* Mg4ReN5 [I4]: DFT (r2SCAN) nearest neighbours (Re–N) 1.80 Å, nearest neighbours (Mg–N) 2.09 Å
* C14H12BBrN2O2 [C2/m]: r2SCAN+rVV10 nearest neighbours (H–O) 0.99 Å, nearest neighbours (C–H) 1.08 Å, nearest neighbours (C–N) 1.32 Å, nearest neighbours (B–O) 1.36 Å, nearest neighbours (C–C) 1.37 Å, nearest neighbours (C–Br) 1.91 Å
* HfNiAl4 [Cmcm]: DFT (r2SCAN) nearest neighbours (Ni–Al) 2.30 Å, nearest neighbours (Al–Al) 2.58 Å, nearest neighbours (Hf–Al) 2.82 Å
* Ca2Ni4GaAs3 [P-4m2]: DFT (r2SCAN) nearest neighbours (Ni–As) 2.35 Å, nearest neighbours (Ni–Ga) 2.38 Å, nearest neighbours (Ca–As) 3.07 Å